Simulation summary

r2SCAN run on orthorhombic Ta7Mo [Pmmm] finished: Ta 5d projected DOS at the Fermi level (states/eV per Ta atom) = 0.90, Mo 4d projected DOS at the Fermi level (states/eV per Mo atom) = 0.70
r2SCAN run on cubic NiPdCuSb [F-43m] finished: Ni 3d projected DOS at the Fermi level (states/eV per Ni atom) = 0.66, Pd 4d projected DOS at the Fermi level (states/eV per Pd atom) = 0.25, Cu 3d projected DOS at the Fermi level (states/eV per Cu atom) = 0.13, Sb 5s projected DOS at the Fermi level (states/eV per Sb atom) = 0.096, Sb 5p projected DOS at the Fermi level (states/eV per Sb atom) = 0.42
r2SCAN run on hexagonal BiSc4N2S [P-6m2] finished: Bi 6s projected DOS at the Fermi level (states/eV per Bi atom) = 0.027, Bi 6p projected DOS at the Fermi level (states/eV per Bi atom) = 0.48, Sc 3d projected DOS at the Fermi level (states/eV per Sc atom) = 0.84, N 2p projected DOS at the Fermi level (states/eV per N atom) = 0.053, S 3p projected DOS at the Fermi level (states/eV per S atom) = 0.056
r2SCAN run on orthorhombic Sc2ZrCo [Pnma] finished: Sc 3d projected DOS at the Fermi level (states/eV per Sc atom) = 0.80, Zr 4d projected DOS at the Fermi level (states/eV per Zr atom) = 1.19, Co 3d projected DOS at the Fermi level (states/eV per Co atom) = 0.58